formula & symmetry & case & theory & remark & result \\
\hline
La_i in amorphous HfO$_{2}$ & - & charge state +3, E$_{F}$ at midgap, averaged over the lowest-energy site of each cell & r2SCAN+rVV10 on r2SCAN geometries & not checked against measurements; a learned potential made the glass & solution energy (against bulk La) -4.76 eV; solution energy (against a free La atom) -8.97 eV \\
non-crystalline In-Zn oxide of metal composition In:Zn = 1:2 & - & O atom (bonded to 2 In and 2 Zn; 3.10 Å from the defect) at interstitial H (charge +1; as a hydroxyl; nearest metals Zn at 2.5 Å, Zn at 2.6 Å, Zn at 2.6 Å, Zn at 2.7 Å and Zn at 2.9 Å) & r²SCAN & not checked against measurements; a learned potential made the glass; without the cell's charged background, about 0.2 eV higher per unit of positive charge; with the core hole its sign may differ & initial-state O 1s binding-energy shift (relative to its element's mean in the defect-free film) 0.18 eV; initial-state O 1s binding-energy shift (relative to the same atom without the defect) 0.09 eV \\
CdTe & No. 216 & [210] tensile deformation with full transverse and shear relaxation & r²SCAN & - & distance between the Cd-Te neighbours that the load stretches most (at 0% tensile strain) 2.838 Å; distance between the Cd-Te neighbours that the load stretches most (at 1% tensile strain) 2.842 Å; distance between the Cd-Te neighbours that the load stretches most (at 2.5% tensile strain) 2.848 Å; distance between the Cd-Te neighbours that the load stretches most (at 5% tensile strain) 2.862 Å; distance between the Cd-Te neighbours that the load stretches most (at 7.5% tensile strain) 2.879 Å; distance between the Cd-Te neighbours that the load stretches most (at 10% tensile strain) 2.899 Å \\
tetragonal SrTiO$_{3}$ & - & substitutional nickel on the titanium site (NiTi), μ$_{tot}$(q = -1) = 1 μB, μ$_{tot}$(q = -2) = 2 μB & DD-r2SCAN & one charge is never the lowest (negative U); depends on the cell's size; may include a distortion of the host itself; such values missed their lab check & relaxation energy (charge -1, from the geometry of charge -2) 1.05 eV; Huang Rhys factor (charge -1, from the geometry of charge -2) 25; effective phonon energy (charge -1, along the -1/-2 configuration coordinate) 35 meV; relaxation energy (charge -2, from the geometry of charge -1) 1.25 eV; Huang Rhys factor (charge -2, from the geometry of charge -1) 27; effective phonon energy (charge -2, along the -1/-2 configuration coordinate) 40 meV \\
TiN(001)/P4mm-PbZr$_{0.5}$Ti$_{0.5}$O$_{3}$(001)/TiN(001) capacitor under short-circuit boundary conditions & - & 17 cation planes thick, ending in PbO, ordered alloy, rock-salt TiN strained to fit the film, abrupt single-domain model, planes counted from the interface that the polarization points away from & r2SCAN+rVV10 & not checked against measurements; the electrode is strained by up to 5.5% & mean cation Bader charge in cation plane 1 1.29 e; mean cation Bader charge in cation plane 2 2.43 e; mean cation Bader charge in cation plane 3 1.39 e; mean cation Bader charge in cation plane 4 2.45 e; mean cation Bader charge in cation plane 5 1.40 e; mean cation Bader charge in cation plane 6 2.45 e \\
a-SiO$_{2}$ with 4.1 surface OH sites per nm² & - & band of the Si-O stretch of OH bonded to Si (mixed with the bend of OH bonded to Si; motion of the slab's own bonds; the higher in wavenumber of 2 such; one mode per cell) at the reacting site before the step O-H* + O-Hf(NEtMe)3* → (O)2Hf(NEtMe)2* + HNEtMe (earlier: Hf(NEtMe)4 binds at O-H and loses NEtMe as HNEtMe), slab model with a cell area of 1.5 nm² & rev-vdW-DF2 & one small patch, and a learned potential made the glass & mean length of the stretching bonds 1.614 Å \\
amorphous phase of In-Ga-Zn-O with 2:1:3 cation stoichiometry & - & O atom (bonded to 1 In and 3 Zn; 3.44 Å from the defect) at an O vacancy with one H 2.6 Å away (charge -1; as H on metal; the missing O was bonded to 3 In and 1 Zn; the metals nearest to the vacant site are In at 1.8 Å, Zn at 2.3 Å, In at 2.3 Å, In at 2.6 Å and Zn at 2.8 Å) & HSE06 on r2SCAN geometries & such values missed their lab check; a learned potential made the glass; it may ionize in a larger cell; metals trap two of the electrons, and in HSE06 such forms are almost never as stable as charge +1 & quadrupole coupling C_Q of ¹⁷O 2.65 MHz \\
O$_{2}$_ads → 2 O_ads on Ir(211) (preadsorbed acac, 1.6 nm⁻²) & - & 1.82 nm² cell, acac: acetylacetonate & harmonic transition-state theory on rev-vdW-DF2 & this method missed its lab check on clean surfaces' barriers; the layer has a lower arrangement that the search missed; the search may have missed a lower arrangement of the layer; no saddle was found on the path; may be too fast, as any rise to the separated fragments isn't counted & log10 of the backward rate constant in s⁻¹ (300 °C, per site at unit coverages) -9.8 \\
hydrogen-passivated Si(100)-2×1 surface with one H bonded to each dimer Si atom & - & reaction Si-H* + InCl3 → Si-InCl2* + HCl (ligand exchange on a hydrogen-ended surface), computational cell spanning 1.18 nm^2 & HSE06-D3(BJ)//r2SCAN+rVV10 & its k-points omit Γ, so the gap may be too wide; other bonds change too & theoretical gap of the thin slab with its surface states (at the transition state) 2.09 eV; theoretical gap of the thin slab with its surface states (after the step, with any gaseous product gone) 2.12 eV; highest occupied level of the slab (after the step, with any gaseous product gone, relative to vacuum) -6.31 eV; lowest unoccupied level of the slab (after the step, with any gaseous product gone, relative to vacuum) -4.19 eV \\
RhCl(PF3)2 adsorbed on the Rh (100) facet & - & - & detailed balance with unit sticking on rev-vdW-DF2 & this method missed its lab check on binding energies; a bond is so stretched that an adsorbate may be little more than its pieces; some starts fell apart, so it may be short-lived & log10 of the desorption rate constant in s⁻¹ (200 °C) -24.0; log10 of the desorption rate constant in s⁻¹ (300 °C) -16.8; log10 of the desorption rate constant in s⁻¹ (400 °C) -11.8 \\
non-crystalline In-Ga oxide of metal composition In:Ga = 1:5 & - & O atom (neighbours Ga at 1.84 Å (which has 4 O), Ga at 1.93 Å (6 O), Ga at 1.93 Å (5 O); 3.26 Å from the defect) at an O vacancy (charge 0; the missing O was bonded to 1 In and 3 Ga; nearest metals Ga at 1.3 Å, In at 2.2 Å, Ga at 2.4 Å, Ga at 3.0 Å and In at 3.5 Å), smeared by 1 eV, energy axis anchored to the peak position measured for ZnO & r2SCAN with half a core hole & not checked against measurements; a learned potential made the glass & peak cross-section of the O K-edge absorption (1st of 4 peaks) 0.84 Mb; peak cross-section of the O K-edge absorption (2nd of 4 peaks) 1.18 Mb; peak cross-section of the O K-edge absorption (3rd of 4 peaks) 1.28 Mb; peak cross-section of the O K-edge absorption (4th of 4 peaks) 0.85 Mb \\
non-crystalline Ga-Zn oxide of metal composition Ga:Zn = 1:1 & - & Ga atom (bonded to 4 O; 2.98 Å from the defect) at interstitial H (charge -1; as H on metal; nearest metals Zn at 1.6 Å, Ga at 1.8 Å, Zn at 2.4 Å, Ga at 3.0 Å and Zn at 3.1 Å) & r²SCAN & not checked against measurements; a learned potential made the glass; usually not the lowest form at this charge; without the cell's charged background, about 0.2 eV higher per unit of positive charge; with the core hole its sign may differ & initial-state Ga 1s binding-energy shift (relative to its element's mean in the defect-free film) -0.60 eV; initial-state Ga 1s binding-energy shift (relative to the same atom without the defect) -0.19 eV \\